formula  symmetry  case  method  result
InB₃O₆  #72  temperature: 300  Boltzmann equation in r2SCAN  BTE-calculated mean phonon thermal conductivity κph at room temperature using the r²SCAN functional 4.25 W/mK; κ_lat along the lowest-conductivity axis (T = 300 K, r²SCAN) 3.06 W/mK; κL anisotropy (max/min) at room temperature from the r²SCAN phonon BTE 2.07; mean phonon Γ/ω at room temperature (r2SCAN BTE) 3.46 %; Wigner coherence term as a fraction of the total lattice thermal conductivity at room temperature (r2SCAN, Boltzmann transport) 14.57 %
Li₆Au(001) slab  #63  -  r2SCAN  E_vac − EF 2.71 eV